Calculated properties

[hybrid DFT (HSE06)] TiW4 [R-3m]: energy of formation = -0.1 eV per atom
[DFT (r2SCAN)] Rh5Ti [Cmmm]: volume = 14 Å³ per atom
[DFT (LDA)] Ga2Ag2GeO6 [C2/m]: volume = 12 Å³ per atom
[DFT (r2SCAN)] ScGa2AlN4 [Cmmm], +1% biaxial strain in the (010) plane (remark: without LO-TO splitting): top optical phonon = 700 cm⁻¹
[PET-OMat-S+D3(BJ) (machine-learned potential)] BeZn3S3Se [R3m] (remark: without LO-TO splitting): top optical phonon = 502 cm⁻¹
[DFT-PBEsol] CuHg2GaTe4 [I-4]: bulk modulus = 48 GPa
[DFT-PBEsol] Zn2Sb2O7 [C2/c]: hole mass (harmonic mean over directions) = 3.067 m_e, shear modulus (Hill average) = 22.02 GPa, Young's modulus (Hill average) = 58.79 GPa, Poisson's ratio (Hill average) = 0.335, longitudinal speed of sound in a polycrystal = 4.155 km/s
[hybrid DFT (HSE06)] Rh6Li3Si2Ge [Immm]: volume = 12 Å³ per atom